DFT results

crystal  symmetry  system  theory  total magnetic moment per atom [μ_B/atom]
orthorhombic Ca3FeN3  No. 63  (0 0 1) surface plane, thickness t = 9.9 Å  HISS  0.43
InNiO3  R3c  -  PBEsol+U  0.20